Crystal; Case; Theory; Remark; Result
a-Si₂N₂O with NH₂, OH and NH surface densities of 1.7, 3.4 and 3.4 nm⁻²; "reaction O-[C3H9Si]* + Hf(NMe2)4 → O-Hf(NMe2)3* + [C3H9Si]NMe2 (Hf(NMe2)4 = tetrakis(dimethylamido)hafnium) at a full inhibitor layer of (dimethylamino)trimethylsilane (bound by SiMe3(NMe2) + H* → SiC3H9* + C2H7N; 2.5 per nm²), less one molecule per cell,, surface cell area 1.18 nm²"; optB88-vdW//r2SCAN+rVV10; "not checked against measurements; from a constrained structure, not a true saddle; its edge-sharing tetrahedra may be unusually reactive; one patch of a glass that a learned potential made; the slab has a lower form"; "transition-state energy (relative to the separated reactants) 1.46 eV; activation barrier (from the adsorbed state) 2.59 eV"
amorphous HfO₂ with 6.7 OH/nm²; "reaction O-H* + Hf(NMe2)4 → O-Hf(NMe2)3* + HNMe2 (Hf(NMe2)4 = tetrakis(dimethylamido)hafnium) at a full inhibitor layer of benzotriazole (bound by benzotriazole + OH* → C6H4N3* + H2O; 4.2 per nm²), surface cell area 1.19 nm²"; r2SCAN+rVV10; "not checked against measurements; a higher saddle may lie on the way; a surface atom is drawn up, over an unknown barrier; an unconfirmed saddle; one patch of a glass that a learned potential made"; "transition-state energy (relative to the separated reactants) 2.52 eV; activation barrier (from the adsorbed state) 3.38 eV; shift of the transition-state energy by the inhibitor (inhibited less uninhibited surface, each at its best site) 4.58 eV"
clean cobalt (0001) surface; "reaction [C2H3O2]* + CoCp2 → C5H5* + [C2H3O2]Co(C5H5)* (CoCp2 = bis(cyclopentadienyl)cobalt) at a full inhibitor layer of acetic acid (bound by AcOH → C2H3O2* + ½ H2; 6.8 per nm²), less one molecule per cell,, surface cell area 1.47 nm²"; optB88-vdW//r2SCAN+rVV10; "not checked against measurements; an unconfirmed saddle"; transition-state energy (relative to the separated reactants) 0.91 eV
bare (100) face of TiN; "reaction CCTBA → Co2(CO)6* + C6H10* (CCTBA = dicobalt hexacarbonyl tert-butylacetylene) at a full inhibitor layer of butanethiol (bound by BuSH → C4H9S* + ½ H2; 5.6 per nm²), surface cell area 1.78 nm²"; rev-vdW-DF2//r2SCAN+rVV10; "not checked against measurements; a structure isn't fully relaxed; a surface atom is drawn up, over an unknown barrier; from a constrained structure, not a true saddle; its electronic state is in doubt; the reference layer relaxed to a lower form"; "transition-state energy (relative to the separated reactants) 6.46 eV; activation barrier (from the adsorbed state) 6.97 eV"